Simulation summary

MoSi2-type Hf2Cu in I4/mmm, (001) surface, 11.0 Å film
functional: r2SCAN meta-GGA
work function: 3.90 eV

BiHfPd in I4mm
functional: PET-MAD-S 1.6 (machine-learned potential)
volume: 22.0 Å³ per atom

AsGaIn2N2 in C2, point defect O_N (next to 2 Ga and 2 In), 1 in 10
functional: DFT (PBEsol)
substitution energy: -2.44 eV

(0001) α-Ga2O3 surface, 6.7 Å film
functional: PBE0@PBE
ionization energy: 8.94 eV

In3GaTe2Se2 in C2, (100) surface, 8.2 Å film
functional: DFT-LDA
electron affinity: 4.58 eV

alpha-O2Pt in P63mc, freestanding sheet, 4 layers
functional: HSE06@PBE
remark: doubtful
ionization energy: 8.04 eV

GeSiW in I4mm, point defect In_Si, 1 in 9
functional: DFT (PBEsol)
lattice constant a: 3.277 Å
lattice constant c: 8.094 Å
mean distance from the doped site to its 10 nearest neighbours: 2.739 Å
change in volume per atom: 2.222 %

AgPt in P4/mmm
functional: DFT (PBE)
density of states within about 0.4 eV of the Fermi level: 0.702 states/eV per atom
Drude plasma energy (mean over directions): 6.649 eV
Drude plasma energy (in the basal plane): 7.392 eV
Drude plasma energy (along c): 4.832 eV
resistivity times mean free path, ρλ (mean over directions): 8.744 10⁻¹⁶ Ω m²
resistivity times mean free path, ρλ (in the basal plane): 7.063 10⁻¹⁶ Ω m²